DFT results

crystal & method & remark & maximum possible log10 k∞ at 200 °C, k∞ in s⁻¹ & maximum possible log10 k∞ at 300 °C, k∞ in s⁻¹ & maximum possible log10 k∞ at 400 °C, k∞ in s⁻¹ \\
\hline
the gas-phase reaction InH2Ph → InH2 + Ph & a collision-limit estimate on ωB97M(2)//PBE0-D3(BJ) & not checked against measurements & -17.2 & -11.0 & -6.7 \\
gas-phase reaction [ZnMe(SMe)]2 → 2 ZnMe(SMe) & a collision-limit estimate on CCSD(T)//PBE0-D3(BJ) & not checked against measurements & 7.3 & 9.4 & 10.8 \\
gas-phase reaction SnBr4 → SnBr3 + Br & a collision-limit estimate on ωB97M-V//PBE0-D3(BJ) & not checked against measurements & -13.1 & -7.7 & -4.0 \\
the gas-phase reaction TeMe → Te + Me & a collision-limit estimate on ωB97M-V//PBE0-D3(BJ) & not checked against measurements; spin-orbit coupling is treated only roughly & -9.1 & -4.7 & -1.7 \\